Simulation summary

| Compound | Symmetry | Method | 58.4 nm reflectivity calculated with time-dependent DFT [%] | 30.4 nm reflectivity calculated with time-dependent DFT [%] | TD-DFT optical penetration depth δp at λ = 58.4 nm [nm] | TD-DFT optical penetration depth δp at λ = 30.4 nm [nm] |
|---|---|---|---|---|---|---|
| vanadium(V) sulfide (V2S5) | Fdd2, no. 43 | DFT (LDA) | 5.9 | 0.05 | 18.2 | 147.6 |
| MoOs4Re3 | P-6m2, no. 187 | DFT (r2SCAN) | 47.1 | 0.78 | 3.8 | 19.0 |
| BaBe2S3 | Cmcm | DFT (r2SCAN) | 13.9 | 0.44 | 8.9 | 125.0 |
| COsTc2 | P-6m2, no. 187 | DFT (r2SCAN) | 38.3 | 0.60 | 4.1 | 19.5 |
| lanthanum monosulphide (LaS) | P6_3/mmc, no. 194 | DFT (LDA) | 6.5 | 0.95 | 9.4 | 42.6 |
| B4IrMg | Pbam, no. 55 | DFT (r2SCAN) | 27.6 | 1.04 | 8.7 | 24.4 |
| Re7Ir | P-6m2 | DFT (LDA) | 46.3 | 0.23 | 4.0 | 29.0 |
| B4IrW | Pmma, no. 51 | DFT (r2SCAN) | 45.4 | 0.97 | 5.6 | 21.0 |
| B8CrRu | Fdd2, no. 43 | DFT (r2SCAN) | 36.6 | 1.18 | 6.3 | 30.6 |
| IrRe3W4 | Im-3m, no. 229 | DFT (r2SCAN) | 42.6 | 0.58 | 4.3 | 15.9 |
| OsPtRe6 | P-6m2, no. 187 | DFT (r2SCAN) | 44.6 | 0.54 | 3.8 | 27.7 |
| S7V4 | P-3, no. 147 | DFT (r2SCAN) | 27.7 | 0.12 | 9.4 | 77.9 |